First-principles data

Formula  Symmetry  Theory  Remark  Result
As3SeS2Cl3  No. 146  rVV10  -  density 3.704 g/cm³; mean distance to the nearest neighbour 2.603 Å; lattice constant a 6.425 Å; lattice constant c 17.84 Å; mean distance from Se to its 3 nearest neighbours 2.637 Å; mean distance from S to its 3 nearest neighbours 2.511 Å
Ti4Cu3PtAl8  No. 139  r²SCAN  -  density 5.616 g/cm³; mean distance to the nearest neighbour 2.632 Å; lattice constant a 5.743 Å; lattice constant c 14.22 Å; mean distance from Cu to its 12 nearest neighbours 2.675 Å; mean distance from Pt to its 12 nearest neighbours 2.692 Å
ScTa8  No. 139  r²SCAN  -  density 14.84 g/cm³; mean distance to the nearest neighbour 2.814 Å; lattice constant a 10.01 Å; lattice constant c 3.334 Å; mean distance from Ta to its 8 nearest neighbours 2.879 Å
Zn3Cd3Sn5GeAs12  No. 1  r²SCAN  -  density 5.522 g/cm³; mean distance to the nearest neighbour 2.526 Å; lattice constant a 7.261 Å; lattice constant b 7.262 Å; lattice constant c 13.34 Å; mean distance from Ge to its 4 nearest neighbours 2.473 Å
SrBiAsS6  No. 149  HSE06  -  density 4.057 g/cm³; mean distance to the nearest neighbour 2.452 Å; lattice constant a 6.382 Å; lattice constant c 6.543 Å; mean distance from Bi to its 6 nearest neighbours 2.594 Å; mean distance from As to its 6 nearest neighbours 2.349 Å
Sr8SiGe3O16  No. 1  HSE06  -  density 4.824 g/cm³; mean distance to the nearest neighbour 1.931 Å; lattice constant a 5.824 Å; lattice constant b 7.200 Å; lattice constant c 9.906 Å; mean distance from Si to its 4 nearest neighbours 1.642 Å
Hf4Mn2Fe3Co3  No. 2  PBEsol  -  density 12.11 g/cm³; mean distance to the nearest neighbour 2.527 Å; lattice constant a 4.849 Å; lattice constant b 4.873 Å; lattice constant c 8.263 Å; mean distance from Co to its 6 nearest neighbours 2.432 Å
Mn3BeSe4  No. 215  r²SCAN  not the ground state  density 4.333 g/cm³; mean distance to the nearest neighbour 2.383 Å; lattice constant a 5.726 Å; mean distance from Be to its 4 nearest neighbours 2.282 Å; mean distance from Mn to its 4 nearest neighbours 2.552 Å
Ni2Co3Cu3Al8  No. 38  r²SCAN  -  density 6.083 g/cm³; mean distance to the nearest neighbour 2.450 Å; lattice constant a 5.713 Å; lattice constant b 5.675 Å; lattice constant c 11.80 Å; mean distance from Cu to its 8 nearest neighbours 2.505 Å
Ga8As5N3  No. 139  r²SCAN  -  density 6.456 g/cm³; mean distance to the nearest neighbour 2.403 Å; lattice constant a 7.078 Å; lattice constant c 10.01 Å; mean distance from N to its 6 nearest neighbours 2.435 Å; mean distance from As to its 6 nearest neighbours 2.554 Å
Si6CSn3Ge2  No. 5  r²SCAN  -  density 4.358 g/cm³; mean distance to the nearest neighbour 2.268 Å; lattice constant a 12.51 Å; lattice constant b 5.549 Å; lattice constant c 7.918 Å; β of the conventional cell 109.0 °
TaV3Fe4P4  No. 6  r²SCAN  -  density 8.162 g/cm³; mean distance to the nearest neighbour 2.287 Å; lattice constant a 5.928 Å; lattice constant b 3.491 Å; lattice constant c 6.695 Å; β of the conventional cell 90.15 °
Ca4GeTe4Se  No. 79  HSE06  -  density 4.438 g/cm³; mean distance to the nearest neighbour 2.941 Å; lattice constant a 9.857 Å; lattice constant c 6.333 Å; mean distance from Se to its 6 nearest neighbours 3.071 Å; mean distance from Te to its 6 nearest neighbours 3.156 Å
Mo2NiPd11Zn2  No. 139  r²SCAN  -  density 11.12 g/cm³; mean distance to the nearest neighbour 2.693 Å; lattice constant a 5.463 Å; lattice constant c 15.53 Å; mean distance from Pd to its 12 nearest neighbours 2.740 Å; mean distance from Ni to its 12 nearest neighbours 2.694 Å
CsTl2NbTe3Se  Cm  HSE06  -  density 5.735 g/cm³; mean distance to the nearest neighbour 2.849 Å; lattice constant a 9.260 Å; lattice constant b 12.17 Å; lattice constant c 7.225 Å; β of the conventional cell 128.8 °
Sb2Ga2STe3Se2  No. 8  r²SCAN+D3(BJ)  -  density 5.846 g/cm³; mean distance to the nearest neighbour 2.679 Å; lattice constant a 20.83 Å; lattice constant b 3.889 Å; lattice constant c 7.028 Å; β of the conventional cell 107.5 °